DFT results

compound & case & theory & closest bonding distance of adsorbate Ge to surface Mo [Å] \\
\hline
adsorbed GeH4 on bare Mo(110) & coverage 0.89 per nm², reacted: split into GeH (on Mo) and 3 × H (on Mo), 3 Ge-H bonds opened & RPBE & 2.54 \\